r²SCAN+rVV10//rev-vdW-DF2 gives the reaction of adsorbed Al(C2H5)3 with adsorbed ZrF4 to adsorbed Al(C2H5)3F and adsorbed ZrF3 on Al-terminated D0₂₃-ZrAl3(110) (remark: this method puts whole depositions too far uphill) a reaction energy (each species adsorbed separately) of 0.86 eV.

RPBE//r²SCAN+rVV10 gives the reaction (O)2BCl* + H2O → (O)2B(OH)* + HCl (co-reactant's ligand exchange; following O-H* + BCl3 → O-BCl2* + HCl and then O-H* + O-BCl2* → (O)2BCl* + HCl; the grafted B is bonded to two O of the surface) on amorphous SiO2 surface with 4.1 OH groups per square nanometer (in-plane supercell area of 1.45 nm²) (remark: not checked against measurements; one patch of a glass that a learned potential made) an adsorption energy before reaction (negative if bound) of 0.37 eV, a reaction energy (from the separated reactants to the separated products) of -0.26 eV, a reaction energy (from the separated reactants to the separated products, at the best site found) of -0.61 eV, a reaction energy (from the separated reactants to the adsorbed products, before desorption) of -0.24 eV and a desorption energy of the gaseous product of -0.02 eV.

rev-vdW-DF2 gives IrF6 adsorbed on Si-terminated IrSi(011) (axes b < a < c) precovered with 19.1 Ir per nm² (in-plane cell area 1.57 nm²) (remark: this method missed its lab check on clean surfaces; it may split as it lands; it binds differently on the clean surface) a change in adsorption energy from the clean surface (positive if weaker) of 1.94 eV.

r²SCAN+rVV10 on rev-vdW-DF2 geometries gives an ordered monolayer of the alcohol C10H5F17O (R-OH → RO* + ½ H2, R = 1H,1H,2H,2H-perfluorodecyl) on bare Co(0001) (3.17 molecules per nm², 1 per cell) (remark: this kind of calculation missed its lab check; such changes were mostly too negative) a change in work function on coating of -0.64 eV.

ωB97X-D3(BJ) predicts that the reactant complex of the gas-phase ligand exchange CoCl2 + SiH2I2 → CoClI + SiH2ClI (quartet) has a Co-Cl distance (bond that the reaction breaks) of 2.17 Å, a Co-Cl Mayer bond order (bond that the reaction breaks) of 0.90, a Si-I distance (bond that the reaction breaks) of 2.43 Å, a Si-I Mayer bond order (bond that the reaction breaks) of 1.08, a Co-I distance (bond that the reaction forms) of 2.79 Å and a Co-I Mayer bond order (bond that the reaction forms) of 0.37.

GGA-PBEsol gives the band of the skeletal bend at Ti bonded to three N and three Ru (one mode per cell) at the reacting site after the step Ti(NMe2)4 → Ti(NMe2)3* + NMe2* on bare Ru(0001) (1.0 nm² cell) (remark: not checked against measurements; the product may have lower forms) an infrared intensity (per cell, field normal to the surface) of 0.0 km/mol.

HSE06 on r²SCAN geometries gives an In atom (with a share of the trapped electrons; neighbours O at 2.14, 2.19, 2.22 and 2.32 Å; nearest metal In at 2.96 Å; 2.68 Å from the defect) at interstitial H (charge -1; as a hydroxyl; nearest metals Ga at 2.4 Å, In at 2.6 Å, In at 2.7 Å, In at 2.8 Å and In at 2.9 Å) in In-Ga-O in the amorphous phase (In:Ga at. ratio 3:1) (remark: such values missed their lab check, which had only other elements; a learned potential made the glass; metals trap two of the electrons, and in HSE06 such forms are almost never as stable as charge +1; includes a lasting rearrangement of the glass; the sign means little, as η is near 1) a quadrupole coupling C_Q of ¹¹⁵In of 282 MHz and a field-gradient asymmetry η of 0.86.

RPBE//rev-vdW-DF2 predicts that AlCl3* → AlCl2* + Cl*, Al/Sc-terminated Al3Sc(111), 2.5 acac nm⁻² precoverage (2.03 nm² cell, acac: acetylacetonate) (remark: the barrier may be too high, as the path starts above the reactants' lowest state; the clean surface's cell may differ in width) has an energy of the transition state less that on the clean surface, both relative to the gas of 0.29 eV.

GGA-PBEsol predicts that a single Na adatom on Si(100)-(2×1), with one Cl on each dimer atom (remark: the same calculation in r2SCAN+rVV10 missed its lab check on barriers) has a hopping diffusion barrier in the easiest direction of 0.578 eV.

ωB97M-V/C-PCM//B3LYP-D4 predicts that H3PO4-assisted hydrolysis of the Si–N bond of SiH-NH at a corner of the Si4(NH)6 cage (silicon nitride cluster model, other corners H-terminated) in aqueous solution (1 M etchant, 3 more waters treated explicitly, associative channel) (remark: this method missed its lab check; rough, as its top isn't a saddle; ωB97M-V's Si-N barriers are far below those from measured etch rates) has a Gibbs energy barrier at 25 °C (largest rise from the reactants or any minimum reached first) of 19.0 kJ/mol and a log10 of the Eyring rate per bond in s⁻¹ (25 °C, 1 mol/L of etchant) of 9.5.

RPBE//rev-vdW-DF2 predicts that the elementary step Mo(CH2CHCHCH2)3* → Mo(CH2CHCHCH2)2(CH2CHCCH2)* + H* on CH2CHCHCH2-covered Mo(110) with 1.7 preadsorbed CH2CHCHCH2 per nm² (in-plane cell area 1.75 nm²) (remark: the clean surface was searched harder than the layer) has an energy of the transition state less that on the clean surface, both relative to the gas of 3.07 eV.

LAK on r²SCAN geometries predicts that bromine-doped cubic ZnS (space group F-43m), 6.25% S-site substitution, 1.6×10²¹ cm⁻³ (regularly spaced neutral dopants, constrained to the pristine r2SCAN cell, no SO coupling) (remark: the same calculation in HSE06 missed its lab check; the sampled k-points may miss some valleys) has a rise of the absorption edge (undoped host with as many electrons in jellium) of 1.224 eV, an optical effective mass (undoped host with as many electrons in jellium) of 0.520 m_e and a unscreened plasma energy (undoped host with as many electrons in jellium) of 2.06 eV.